Calculated properties

ferroelectric Pca2_1 Hf0.5Zr0.5O2(001) film sandwiched between Mo(110) electrodes under short-circuit conditions, single-domain ordered alloy film of 8 cation planes, atomically sharp contacts to bcc molybdenum strained to match it, P with respect to cubic fluorite, 1/6 additional oxygen per outermost cation at the upper contact, polarized toward the lower contact | PBEsol on r²SCAN+rVV10 geometries (remark: not checked against measurements) | n-type Schottky barrier shift at the top interface with respect to the stoichiometric case -0.16 eV
ferroelectric Pca2_1 Hf0.5Zr0.5O2(001) film sandwiched between W(110) electrodes under short-circuit conditions, 8 cation planes thick, ordered alloy, bcc W strained to fit the film, abrupt single-domain model, polarization counted from cubic fluorite, with Nb in place of all the outermost cations and 1/2 O added for each outermost cation at its top interface, polarized away from the top interface | RPBE on r²SCAN+rVV10 geometries (remark: not checked against measurements) | n-type Schottky barrier shift at the top interface with respect to the stoichiometric case 0.10 eV
TiN/o-Hf0.5Zr0.5O2/TiN stack in short circuit ((001)-oriented Pca2_1 film, Ti-terminated (111) electrodes), 8 cation planes thick, ordered alloy, rock-salt TiN strained to fit the film, abrupt single-domain model, polarization counted from cubic fluorite, with 1/2 O removed for each outermost cation at its top interface, polarized toward the top interface | TASK on r²SCAN+rVV10 geometries (remark: not checked against measurements; the film became distorted at an interface; the reference film became distorted at an interface) | n-type Schottky barrier shift at the top interface with respect to the stoichiometric case 0.18 eV
a shorted capacitor of wurtzite Al0.67Sc0.33N (0001) between Al(111) electrodes, 8 cation planes thick, ordered alloy with zigzag chains of the rarer cation, fcc Al strained to fit the film, abrupt single-domain model, with 2/3 N added for each outermost cation at its top interface, polarized toward the top interface | LDA on r²SCAN+rVV10 geometries (remark: not checked against measurements; an electrode reconstructed; an electrode reconstructed in the reference capacitor) | n-type Schottky barrier shift at the top interface with respect to the stoichiometric case -0.15 eV